Simulation summary

formula, symmetry, case, theory, distance between the Ti-N neighbours that the load stretches most (at 12.5% tensile strain) [Å], distance between the Ti-N neighbours that the load stretches most (at 15% tensile strain) [Å]
TiN, Fm-3m, "stretched along [111] with all other stress components relaxed to a constant 4 GPa hydrostatic pressure, stress and strain in excess of their hydrostatic values", DFT-r2SCAN, 2.165, 2.179